Calculated properties

DD-RSH-CAM gives tetragonal TaVP2O10 in P4mm (under 6 GPa pressure) an E_onset (α = 10 μm⁻¹) of 4.867 eV, a reflectivity R(λ = 589 nm) of 10.28 %, a refractive index n (λ = 589 nm) of 1.944, an Im(ñ) at 589 nm of 0.000, a refractive index n (λ = 193 nm) of 2.195 and an Im(ñ) at 193 nm of 0.838.